Calculations on the (100) surface of orthorhombic MgSiN2 (Pna21) with r2SCAN+rVV10 yield a surface energy of 2.28 J/m2.
Calculations on cubic GdPt3(211) surface (Pm-3m, no. 221) with r2SCAN meta-GGA yield a surface energy of 1.79 J/m2.